At the r²SCAN ΔSCF on r²SCAN+rVV10 geometries level, a surface Zn atom (bonded to 4 O, and to O of the adsorbate; 1.1 Å below the adsorbate-free surface's top heavy atom; one of 2 alike) beside the adsorbed product of the step OH* + EtOH → OEt* + H2O on hydroxylated wurtzite ZnO(0001) (5.6 bridging OH/nm²) (adsorbed at a surface density of 0.92 × 10¹⁴ per cm²) (remark: the slab has an unscreened polarization field; the slab's own field lowers the top's lines by roughly 0.2 eV against the substrate's; the product may have lower forms) shows a Zn 2p3/2 binding energy shift relative to the substrate peak of 0.41 eV and a Zn 2p3/2 core-level shift excluding final-state screening, relative to the same line of the substrate of 0.12 eV.
At the harmonic transition-state theory on rev-vdW-DF2 level, the reaction Al(iPr-amd)I2* → AlI2* + iPr-amd* on Al/Cu-terminated θ-CuAl2(101) (iPr-amd: N,N'-diisopropylacetamidinate) (remark: this method missed its lab check on barriers) shows a 200 °C forward rate constant, log10(k/s⁻¹) of 9.7, a 300 °C forward rate constant, log10(k/s⁻¹) of 10.3, a 400 °C forward rate constant, log10(k/s⁻¹) of 10.7, a log₁₀(k_−1/s⁻¹), reverse step, per site with θ = 1 for each reacting adsorbate, T = 300 °C of 10.0 and a log10 of the reactive uptake coefficient per gas-surface collision at T = 300 °C of 0.0.
At the r²SCAN+rVV10//rev-vdW-DF2 level, the reaction NiCp2* → Ni(Cp)* + (Cp)* on Ni/Si-terminated NiSi(111) precovered with 5.2 CH3 per nm² (1.54 nm² cell) (remark: the same calculation in rev-vdW-DF2 missed its lab check on clean surfaces' barriers; a lower path, on which other bonds change too, may exist; DFT didn't follow the whole path; the saddle is mainly another motion than the bond's breaking; the clean surface's value is doubtful) shows a change in apparent activation energy relative to the clean surface, both measured from the gas phase of 1.68 eV.
At the RPBE on r²SCAN geometries level, dissolved Cr in Mo3Si (space group Pm-3n) (rich limits set by the pure elements or spontaneous vacancies, ignoring other compounds) (remark: the same calculation in r2SCAN missed its lab check) shows a Mo-rich equilibrium activation enthalpy of diffusion via V_Mo, with its most stable site as the zero of energy of 4.45 eV and an equilibrium Ea for Mo-vacancy-assisted diffusion from the ground-state site, Si-rich of 4.04 eV.
At the r²SCAN ΔSCF on HSE06 geometries level, an O atom (bonded to 1 Si at 1.56 Å and 1 Al at 1.73 Å with an angle of 163°; 3.3 Å from the defect's centre; 2.7 Å into the amorphous Al2SiO5 from the interface at the Ga face (0001) of GaN) at a Ga dangling bond (backed by three N) with added F (charge 0; 0.2 Å into the GaN from the interface at the Ga face (0001) of GaN) in a stack of Al2SiO5 on GaN(0001) (remark: atoms' shifts narrowly missed their lab check; one small model of the interface) shows an O 1s CLS vs. mean BE inside defect-free a-Al2SiO5 of -0.74 eV.
At the rev-vdW-DF2//r²SCAN+rVV10 level, initially clean Pd(100) after adsorption of 19.8 Cl atoms per nm² (surface area of 1.21 nm² per cell) (remark: a rebuilt layer, which a real surface needn't reach; its electronic state is in doubt; r2SCAN+rVV10 missed its lab check on level shifts; r2SCAN+rVV10's magnetism here may be an artefact) shows a WF of 6.11 eV and a change in work function from the unmodified surface of 0.72 eV.
At the HSE06 on r²SCAN geometries level, an O atom (bonded to 3 In; to 4 In without the defect; 2.44 Å from the defect) at an O vacancy (charge +2; the missing O was bonded to 3 In; nearest metals In at 1.8 Å, In at 2.4 Å, In at 2.5 Å, In at 3.2 Å and In at 3.3 Å) in amorphous InGaZnO_x (In/Ga/Zn molar ratio 10/1/1) (remark: such values missed their lab check; a learned potential made the glass) shows a C_Q(¹⁷O) of 5.05 MHz.
According to DD-r²SCAN, Zr on C's site in C (space group Fd-3m) (net spin 1 μB at charge +1 and 0 μB at charge 0) (remark: such barriers missed their lab check, and real ones can be far lower) has a Marcus barrier for hole capture in charge state 0 of 0.12 eV.